Computed values

Task: estimate the hybrid DFT (HSE06) result for the (100) surface of Cs2RbMnO4 [Imm2] (15.7 Å film).
Answer: theoretical band-gap energy 2.83 eV

Task: estimate the DFT (r2SCAN) result for Al2GaTe3 [C2/m].
Answer: crystal density 5.527 g/cc, mean nearest-neighbour (NN) spacing 2.851 Å, lattice parameter a 13.72 Å, cell parameter along the b axis 4.147 Å, c 11.73 Å and β (conventional cell) 114.2 degrees

Task: estimate the LDA (VWN) result for the (0001) CoPt2Al4 surface [R-3m] (slab thickness = 13.5 Å) (remark: doubtful: the average over energy may be far from the value at the Fermi level itself, and can even change the other way).
Answer: density of states within about 0.2 eV of the Fermi energy 0.163 states/eV per atom

Task: estimate the rev-vdW-DF2 result for the (010) surface of Ca2AlTaO6 [P21/c] (5.4 Å film) (remark: doubtful: it includes the strain energy of another functional's geometry).
Answer: specific surface energy 1.45 J/m²

Q: What does r2SCAN+rVV10 give for the (10-10) LaCoZn surface [P-62m] (slab thickness = 6.1 Å)?
A: The electron work function is 2.73 eV.

Task: estimate the DFT (r2SCAN) result for Ti7As2S2 [Imm2].
Answer: lattice parameter a 3.359 Å, cell parameter along the b axis 12.97 Å and c 7.732 Å

Q: What does BEEF-vdW give for Mn6CoPt [P4/mmm] (remark: doubtful: the run may have ended in a false, metastable or unconverged electronic or spin state)?
A: The density of states within about 0.4 eV of the Fermi energy is 1.409 states/eV per atom, the spin polarization near the Fermi level is 5.05 % and the largest on-site spin moment is 1.911 μ_B.

Q: What does DFT (PBEsol) give for a vanadium-on-hafnium substitution (next to 1 Hf, 12 Mn and 3 Nb) in Hf3NbMn8 [P3m1] (1/9 substitution) (remark: doubtful)?
A: The total spin magnetic moment of the cell is 4.948 μ_B.

Task: estimate the sX-LDA result for the (0 1 0) ordered Ga0.75Al0.25As0.5Sb0.5 surface [Cm] (slab thickness = 10.5 Å).
Answer: electron affinity (EA) 4.35 eV

Task: estimate the rMS-RPBEl result for Ag3Hg2In3Te2Se6 [P1] (remark: doubtful: it includes the strain energy of another functional's geometry).
Answer: excess enthalpy over a mechanical mixture of P-4 Ag3Hg2In3Te8 and P-4 Ag3Hg2In3Se8 7.611 meV/atom

Q: What does DFT (r2SCAN) give for AgCu9 [P4/m]?
A: The density of states within about 0.2 eV of the Fermi energy is 0.279 states/eV per atom.

Q: What does hybrid DFT (HSE06) give for a sodium-on-niobium substitution (Na_Nb) in A15 triniobium germanide [Pm-3n] (1/24 substitution)?
A: The density of states within about 0.4 eV of the Fermi energy is 0.698 states/eV per atom.